Ti/Pt(111) (single adatom, 1.5% biaxial compression) was studied in r²SCAN+rVV10 (remark: the program warned about an electronic state), where its distance to the nearest Pt atom (at the easiest hop's saddle) equals 2.27 Å, its height above the clean surface's outermost atom (at the easiest hop's saddle) equals 1.69 Å, its Bader charge (at the easiest hop's saddle) equals 1.47 e and its magnitude of its Hirshfeld spin moment (at the easiest hop's saddle) equals 0.00 μB.